DFT results

HSE06 predicts that Mn_{Pb} in rock salt PbSe [Fm-3m] has a r_min(Mn–Se), charge state q = 0 of 2.71 Å and a displacement of Mn from the lattice site in charge state 0 of 0.04 Å.

r²SCAN+rVV10 gives Mn_{i} in AsGeSe [Pnna] (remark: this charge state isn't settled) a r_min(Mn–Se), charge state q = -2 of 2.44 Å.